First-principles data

r2SCAN+DMFT at 600 K with a fixed double counting, paramagnetic, with an assumed rate for phonons run on low-temperature Mn4Al11 finished: resistivity at 600 K by DMFT = 522 μΩ cm
r2SCAN+DMFT at 600 K with a fixed double counting, paramagnetic, with an assumed rate for phonons run on La3Mn4Sn4 [Immm] finished: resistivity at 600 K by DMFT = 300 μΩ cm, Seebeck coefficient at 600 K by DMFT = -16.3 μV/K